{"compound": "clean molybdenum (110) surface", "system": "tricarbonyl(trimethylenemethane)ruthenium adsorbed on a full inhibitor layer of pyridine (bound by pyridine → C5H4N* + ½ H2; 4.6 per nm²), less one molecule per cell,, surface cell area 1.54 nm²", "method": "transition-state theory on optB88-vdW//r2SCAN+rVV10", "remark": "not checked against measurements; with estimated vibrations", "Arrhenius parameter E_a of molecular desorption at 250 °C [eV]": 0.53, "base-10 logarithm of the rate constant for desorption of the intact molecule in s⁻¹ at 150 °C": 11.2, "base-10 logarithm of the rate constant for desorption of the intact molecule in s⁻¹ at 250 °C": 12.5}
{"compound": "an isolated pair of neutral Na and Tc atoms", "system": "lowest electronic state found, relative to the separate atoms", "method": "scalar-relativistic CCSD(T)", "remark": "not checked against measurements; less sure, as one determinant describes the pair poorly", "E_int at R = 0.8 Å [eV]": 191.9, "E_int at R = 2 Å [eV]": 1.547, "E_int at R = 2.2 Å [eV]": 0.428, "E_int at R = 2.4 Å [eV]": -0.158}